DFT-r2SCAN gives cubic MgSr (No. 221) a near-Fermi-level density of states (DOS, window half-width ≈ 0.2 eV) of 0.878 states/eV per atom, an average v_F of 5.235 10⁵ m/s, a G_Hill of 13.10 GPa, a modulus of elasticity (Hill average) of 32.45 GPa, a second-order elastic constant C11 of 29.35 GPa and a second-order elastic constant C12 of 16.36 GPa.
r2SCAN+rVV10 gives monoclinic ZrTiPd2Si4 (No. 6) a near-Fermi-level density of states (DOS, window half-width ≈ 0.2 eV) of 0.382 states/eV per atom.
DFT-HSE06 gives tetragonal AgAl5 (No. 123) a near-Fermi-level density of states (DOS, window half-width ≈ 0.2 eV) of 0.302 states/eV per atom.
OFR2 predicts that trigonal SnTiMoS6 (No. 156) (fixed SnZrMoS6 cell) has a near-Fermi-level density of states (DOS, window half-width ≈ 0.2 eV) of 0.276 states/eV per atom.
DFT-HSE06 gives monoclinic ordered MnSi0.5Ge0.5 (No. 4) a near-Fermi-level density of states (DOS, window half-width ≈ 0.2 eV) of 0.300 states/eV per atom, a spin polarisation near the Fermi level of -13.87 % and a max. atomic spin moment m_s of 2.804 μ_B.
DFT-PBEsol gives trigonal TiVCrN3 (No. 156) (remark: doubtful) a near-Fermi-level density of states (DOS, window half-width ≈ 0.2 eV) of 0.554 states/eV per atom and a max. atomic spin moment m_s of 2.117 μ_B.
DFT-PBEsol gives hexagonal Mg2LaSmCu4 (No. 187) (uniaxial ε_[0001] = +1%, ε_⊥ = 0) (remark: doubtful) a near-Fermi-level density of states (DOS, window half-width ≈ 0.2 eV) of 1.707 states/eV per atom.
DFT-r2SCAN predicts that orthorhombic Sr4Ni3P (No. 25) has a near-Fermi-level density of states (DOS, window half-width ≈ 0.2 eV) of 0.507 states/eV per atom, a G_Hill of 19.77 GPa, a modulus of elasticity (Hill average) of 49.98 GPa, a Voigt-Reuss-Hill Poisson ratio ν_VRH of 0.264, a longitudinal sound velocity v_l (polycrystalline) of 3.709 km s⁻¹ and a polycrystalline shear wave velocity of 2.100 km s⁻¹.
DFT-HSE06 gives cubic lutetium polonide (No. 225) a near-Fermi-level density of states (DOS, window half-width ≈ 0.2 eV) of 0.598 states/eV per atom and an average v_F of 7.860 10⁵ m/s.
AM05 gives monoclinic Cu2Te2Se (No. 12) (fixed Ag2Te2Se cell) a near-Fermi-level density of states (DOS, window half-width ≈ 0.2 eV) of 0.704 states/eV per atom.
WC predicts that trigonal HfMoSi3C5 (No. 156) (remark: doubtful: the average over energy may be far from the value at the Fermi level itself, and can even change the other way) has a near-Fermi-level density of states (DOS, window half-width ≈ 0.2 eV) of 0.367 states/eV per atom.
vdW-DF-cx gives cubic Pt7Cu (No. 225) a near-Fermi-level density of states (DOS, window half-width ≈ 0.2 eV) of 1.242 states/eV per atom.
DFT-PBEsol gives CaCu6As2 (P4/mmm) (+3.38% shear strain between [110] and [001]) a near-Fermi-level density of states (DOS, window half-width ≈ 0.2 eV) of 0.315 states/eV per atom, a strain energy E_s of 1.875 meV per atom and a stress in shear of 1.159 GPa.
r2SCAN-L gives monoclinic aluminum antimonide (No. 8) (remark: doubtful) a near-Fermi-level density of states (DOS, window half-width ≈ 0.2 eV) of 0.290 states/eV per atom.
DFT-PBEsol predicts that tetragonal Cu5Cd2Al (No. 139) has a near-Fermi-level density of states (DOS, window half-width ≈ 0.2 eV) of 0.236 states/eV per atom, a G_Hill of 44.13 GPa, a modulus of elasticity (Hill average) of 118.5 GPa, a second-order elastic constant C11 of 205.6 GPa, a second-order elastic constant C12 of 50.82 GPa and a second-order elastic constant C13 of 116.6 GPa.
DFT-PBEsol predicts that A15 Mo3Ga has a near-Fermi-level density of states (DOS, window half-width ≈ 0.2 eV) of 0.455 states/eV per atom.